{"compound": "InGaZnO4 in a low-density amorphous state at 5.53 g/cm³", "system": "Zn atom (bonded to 5 O; 3.87 Å from the defect) at an O vacancy holding one H (charge -1; as H on metal; the missing O was bonded to 1 In, 1 Ga and 2 Zn; nearest metals Zn at 1.9 Å, Ga at 1.9 Å, In at 2.3 Å, Zn at 2.4 Å and Ga at 3.5 Å)", "method": "LAK on r2SCAN geometries", "remark": "such values missed their lab check; a learned potential made the glass; it may ionize in a larger cell; metals trap two of the electrons, and in HSE06 such forms are almost never as stable as charge +1", "C_Q(⁶⁷Zn) [MHz]": -30.9}
{"compound": "non-crystalline In–Ga–Zn oxide with [In]:[Ga]:[Zn] = 1:1:4", "system": "Zn atom (bonded to 4 O; 3.73 Å from the defect) at an O vacancy (charge +2; the missing O was bonded to 1 Ga and 3 Zn; nearest metals Zn at 1.8 Å, Zn at 2.3 Å, Zn at 2.3 Å, Ga at 2.3 Å and Ga at 3.2 Å)", "method": "r2SCAN meta-GGA", "remark": "such values missed their lab check; a learned potential made the glass; includes a lasting rearrangement of the glass; the sign means little, as η is near 1", "C_Q(⁶⁷Zn) [MHz]": -21.3, "asymmetry parameter η of the electric field gradient tensor": 0.90}
{"compound": "non-crystalline In–Ga–Zn oxide with [In]:[Ga]:[Zn] = 2:1:2", "system": "Zn atom (bonded to 3 O; to 4 O without the defect; 2.68 Å from the defect) at interstitial H (charge -1; as a hydroxyl; nearest metals Ga at 2.5 Å, Ga at 2.6 Å, Zn at 2.7 Å, Zn at 2.7 Å and Zn at 3.0 Å)", "method": "HSE06 on r2SCAN geometries", "remark": "such values missed their lab check; a learned potential made the glass; it may ionize in a larger cell; metals trap two of the electrons, and in HSE06 such forms are almost never as stable as charge +1; includes a lasting rearrangement of the glass", "C_Q(⁶⁷Zn) [MHz]": -9.5}
{"compound": "non-crystalline In–Ga–Zn oxide with [In]:[Ga]:[Zn] = 1:3:6", "system": "Zn atom (bonded to 4 O; 3.71 Å from the defect) at an O vacancy (charge 0; the missing O was bonded to 4 Zn; nearest metals Zn at 1.6 Å, Zn at 1.7 Å, Zn at 1.8 Å, Zn at 1.9 Å and Zn at 2.7 Å)", "method": "HSE06 on r2SCAN geometries", "remark": "such values missed their lab check; a learned potential made the glass", "C_Q(⁶⁷Zn) [MHz]": 26.4}
{"compound": "amorphous In-Ga-Zn oxide (In:Ga:Zn = 3:1:2)", "system": "Zn atom (bonded to 4 O at 1.92 to 2.05 Å), defect-free, quenched sample 3", "method": "r2SCAN with semicore states", "remark": "such values missed their lab check; a learned potential made the glass", "C_Q(⁶⁷Zn) [MHz]": 11.3}
{"compound": "non-crystalline In–Ga–Zn oxide with [In]:[Ga]:[Zn] = 2:1:1", "system": "Zn atom (bonded to 4 O; 3.86 Å from the defect) at interstitial H (charge -1; as H on metal; nearest metals Ga at 1.6 Å, Zn at 2.4 Å, In at 2.7 Å, In at 3.3 Å and In at 3.3 Å)", "method": "HSE06 on r2SCAN geometries", "remark": "such values missed their lab check; a learned potential made the glass; usually not the lowest form at this charge", "C_Q(⁶⁷Zn) [MHz]": 28.6}
{"compound": "amorphous In-Ga-Zn oxide (In:Ga:Zn = 5:1:6)", "system": "Zn atom (bonded to 3 O; 3.04 Å from the defect) at an O vacancy holding one H (charge -1; as H on metal; the missing O was bonded to 1 In, 1 Ga and 1 Zn; nearest metals Ga at 1.8 Å, Zn at 2.1 Å, In at 2.7 Å, In at 3.0 Å and Zn at 3.0 Å)", "method": "HSE06 on r2SCAN geometries", "remark": "such values missed their lab check; a learned potential made the glass; it may ionize in a larger cell; metals trap two of the electrons, and in HSE06 such forms are almost never as stable as charge +1; includes a lasting rearrangement of the glass", "C_Q(⁶⁷Zn) [MHz]": 33.7}
{"compound": "amorphous In-Ga-Zn oxide (In:Ga:Zn = 2:2:1)", "system": "Zn atom (bonded to 4 O; 2.95 Å from the defect) at interstitial H (charge -1; as H on metal; nearest metals In at 1.9 Å, In at 2.0 Å, In at 2.2 Å, Zn at 2.9 Å and Ga at 3.2 Å)", "method": "r2SCAN meta-GGA", "remark": "such values missed their lab check; a learned potential made the glass; usually not the lowest form at this charge", "C_Q(⁶⁷Zn) [MHz]": -14.4, "asymmetry parameter η of the electric field gradient tensor": 0.55}
{"compound": "In-Zn-O in the amorphous phase (In:Zn at. ratio 1:3)", "system": "Zn atom (bonded to 4 O at 1.89 to 2.04 Å) (the lower in coupling of 2 such), defect-free quenched configuration #3", "method": "LAK on r2SCAN geometries", "remark": "such values missed their lab check; a learned potential made the glass", "C_Q(⁶⁷Zn) [MHz]": -26.2}
{"compound": "non-crystalline In–Ga–Zn oxide with [In]:[Ga]:[Zn] = 1:3:2", "system": "Zn atom (bonded to 5 O; to 4 O without the defect; 3.62 Å from the defect) at an O vacancy holding one H (charge -1; as H on metal; the missing O was bonded to 3 Ga and 1 Zn; nearest metals Ga at 2.0 Å, Ga at 2.2 Å, Ga at 2.4 Å, Zn at 2.4 Å and Ga at 3.0 Å)", "method": "HSE06 on r2SCAN geometries", "remark": "such values missed their lab check; a learned potential made the glass; it may ionize in a larger cell; metals trap two of the electrons, and in HSE06 such forms are almost never as stable as charge +1; includes a lasting rearrangement of the glass", "C_Q(⁶⁷Zn) [MHz]": -23.1}
{"compound": "non-crystalline In–Ga–Zn oxide with [In]:[Ga]:[Zn] = 1:1:2", "system": "Zn atom (bonded to 5 O at 2.05 to 2.31 Å), defect-free quenched configuration #5", "method": "HSE06 on r2SCAN geometries", "remark": "such values missed their lab check; a learned potential made the glass", "C_Q(⁶⁷Zn) [MHz]": -14.6}
{"compound": "amorphous In-Zn oxide (In:Zn = 5:1)", "system": "Zn atom (bonded to 5 O at 2.04 to 2.46 Å), defect-free, quenched sample 2", "method": "r2SCAN with semicore states", "remark": "such values missed their lab check; a learned potential made the glass", "C_Q(⁶⁷Zn) [MHz]": 20.8}
{"compound": "non-crystalline In–Ga–Zn oxide with [In]:[Ga]:[Zn] = 3:1:1", "system": "Zn atom (bonded to 4 O at 1.88 to 2.10 Å), defect-free quenched configuration #3", "method": "HSE06 on r2SCAN geometries", "remark": "such values missed their lab check; a learned potential made the glass; the sign means little, as η is near 1", "C_Q(⁶⁷Zn) [MHz]": -25.4}
{"compound": "Ga-Zn-O in the amorphous phase (Ga:Zn at. ratio 1:5)", "system": "Zn atom (with a share of the trapped electrons; neighbours O at 1.96 and 2.05 Å; nearest metal Zn at 2.41 Å; 4.02 Å from the defect) at interstitial H (charge -1; as a hydroxyl; nearest metals Zn at 2.4 Å, Zn at 2.4 Å, Zn at 2.6 Å, Zn at 2.6 Å and Zn at 2.7 Å)", "method": "LAK on r2SCAN geometries", "remark": "such values missed their lab check; a learned potential made the glass; metals trap two of the electrons, and in HSE06 such forms are almost never as stable as charge +1; includes a lasting rearrangement of the glass; the sign means little, as η is near 1", "C_Q(⁶⁷Zn) [MHz]": 39.6, "asymmetry parameter η of the electric field gradient tensor": 0.89}
{"compound": "In-Zn-O in the amorphous phase (In:Zn at. ratio 1:5)", "system": "Zn atom (bonded to 5 O; 3.76 Å from the defect) at an O vacancy (charge +2; the missing O was bonded to 4 Zn; nearest metals Zn at 1.9 Å, Zn at 2.0 Å, Zn at 2.1 Å, Zn at 2.5 Å and Zn at 2.9 Å)", "method": "r2SCAN meta-GGA", "remark": "such values missed their lab check; a learned potential made the glass", "C_Q(⁶⁷Zn) [MHz]": 13.2, "asymmetry parameter η of the electric field gradient tensor": 0.59}